Simulation summary

At the vdW-DF-cx level, an In substitutional on Si (In_Si) (13-fold site) in hexagonal Zr5Si4 [P63/mcm, No. 193] (1 out of 16) shows a mean density of states in a window of roughly ±0.4 eV centred on EF of 0.578 states/eV per atom.
According to DFT-HSE06, tetragonal Mg2Sc2Pd3Pt9 [I4/mmm, No. 139] has a mean density of states in a window of roughly ±0.4 eV centred on EF of 0.642 states/eV per atom and an alloy formation enthalpy from the P4/mmm parent compounds MgScPd6 and MgScPt6 of 7.606 meV atom⁻¹.
At the HISS level, a Zn substitutional on Pt (Zn_Pt) (next to 8 Al, 2 Cu and 1 Pt) in monoclinic Pt2NiCuAl6 [Cm, No. 8] (1 out of 6) shows a mean density of states in a window of roughly ±0.4 eV centred on EF of 0.155 states/eV per atom.
According to r2SCAN+D3(BJ), Cd substituting for Ag in φ-AgIn2 [I4/mcm] (1 in 8) has a mean density of states in a window of roughly ±0.4 eV centred on EF of 0.359 states/eV per atom.
According to DFT-PBEsol, a neutral Ni vacancy (site 1 of 2) in WCoNi2 [I-4m2] (32-atom cell) has a mean density of states in a window of roughly ±0.4 eV centred on EF of 0.791 states/eV per atom.
At the TPSS level, a Ni substitutional on Si (Ni_Si) (site 3 of 3) in tetragonal La2RhPt3Si4 [P-4m2, No. 115] (dopant: Ni, 25%) (remark: doubtful: the average over energy may be far from the value at the Fermi level itself, and can even change the other way) shows a mean density of states in a window of roughly ±0.4 eV centred on EF of 0.573 states/eV per atom.
According to BEEF-vdW, monoclinic In4Se3S2 [C2/m, No. 12] has a mean density of states in a window of roughly ±0.4 eV centred on EF of 0.247 states/eV per atom.
At the DFT-r2SCAN level, a La substitutional on Y (La_Y) (3-fold site) in orthorhombic Y5Ir2Ga [Fmmm, No. 69] (1 out of 20) shows a mean density of states in a window of roughly ±0.4 eV centred on EF of 0.886 states/eV per atom.
At the OFR2 level, a neutral Ir vacancy defect (Vac_Ir) in orthorhombic WMoRu4Ir2 [Amm2, No. 38] (supercell size: 32 atoms) shows a mean density of states in a window of roughly ±0.4 eV centred on EF of 0.785 states/eV per atom.
At the DFT-HSE06 level, Sc4Au3Sn [R-3m] shows a mean density of states in a window of roughly ±0.4 eV centred on EF of 0.447 states/eV per atom.
At the DFT-r2SCAN level, a neutral H interstitial defect (H_i) in hexagonal Mn6Ga5 [P63/mmc, No. 194] (supercell size: 44 atoms) shows a mean density of states in a window of roughly ±0.4 eV centred on EF of 0.570 states/eV per atom, a degree of spin polarisation around EF of -42.74 %, a total magnetic moment per cell of 81.68 Bohr magnetons and a maximum site-projected spin moment of 3.651 Bohr magnetons.
According to DFT-r2SCAN, a Cd substitutional on Ag (Cd_Ag) in hexagonal BaPdAg [P-6m2, No. 187] (1 out of 12) has a mean density of states in a window of roughly ±0.4 eV centred on EF of 0.352 states/eV per atom.